DFT results

According to r²SCAN, Zn-site Ag adjacent to O-site F (Ag_Zn–F_O) in zinc oxide (ZnO) (lowest-energy configuration for each charge state) (remark: not checked against measurements) has a transition level above valence band (+1/0) of 0.11 eV, a pressure coefficient of the transition level's height above the valence band (+1/0) of -6 meV/GPa and a pressure coefficient of the transition level's depth below the conduction band (+1/0) of 16 meV/GPa.
At the r2SCAN with HSE06 band edges level, Ta-site Bi (Bi_Ta) in ferroelectric lithium tantalate (space group R3c) (remark: spin-orbit coupling matters here, and is left out; the host's gap is unsure) shows a transition level above valence band (0/-2) of 2.93 eV and a transition level below conduction band (0/-2) of 2.51 eV.
At the DD-RSH-CAM level, interstitial Pd (Pd_i) in alpha-quartz germanium dioxide (remark: a lower state may be missing; less sure for a partly filled d or f shell; the host's gap may be too wide; this method missed its lab check) shows a transition level above valence band (+3/+2) of 1.52 eV, a transition level below conduction band (+3/+2) of 6.86 eV, a transition level above valence band (+2/+1) of 3.10 eV, a transition level below conduction band (+2/+1) of 5.28 eV, a transition level above valence band (-1/-2) of 8.06 eV and a transition level below conduction band (-1/-2) of 0.32 eV.
According to HSE06, Hf on Nb's site in B-Nb2O5 (space group C2/c) (remark: spin-orbit coupling matters here, and is left out; less sure for a partly filled d or f shell; the host's gap is unsure) has a transition level above valence band (+1/-1) of 1.09 eV and a transition level below conduction band (+1/-1) of 2.99 eV.
According to HSE06, Al-site Hf adjacent to Al-site Zn (Hf_Al–Zn_Al) in corundum (alumina) (lowest-energy configuration for each charge state) (remark: its two charges lie on unlike sites or axes; not checked against measurements) has a transition level above valence band (0/-1) of 7.34 eV, a pressure coefficient of the transition level's height above the valence band (0/-1) of 12 meV/GPa and a pressure coefficient of the transition level's depth below the conduction band (0/-1) of 40 meV/GPa.
According to HISS, Si-site Be adjacent to Si-site Mg (Be_Si–Mg_Si) in 4H-silicon carbide (Si(h)–Si(h) pair, M = 2 μB (q = 0), M = 1 μB (q = -1), metastable at q = -1) (remark: the spin is unsure; this method missed its lab check) has a transition level above valence band (0/-1) of 0.93 eV and a transition level below conduction band (0/-1) of 2.75 eV.
At the r²SCAN level, Zr-site Mg adjacent to O-site N (Mg_Zr–N_O) in monoclinic zirconia (lowest-energy configuration for each charge state) (remark: its two charges lie on unlike sites or axes; not checked against measurements) shows a transition level above valence band (+1/0) of 1.45 eV, a pressure coefficient of the transition level's height above the valence band (+1/0) of -7 meV/GPa and a pressure coefficient of the transition level's depth below the conduction band (+1/0) of 8 meV/GPa.
At the HSE06 level, interstitial Si (Si_i) in arsenic triselenide (As2Se3) (space group C2/m) (remark: a lower state may be missing; this method missed its lab check) shows a transition level above valence band (+2/0) of 0.69 eV and a transition level below conduction band (+2/0) of 0.33 eV.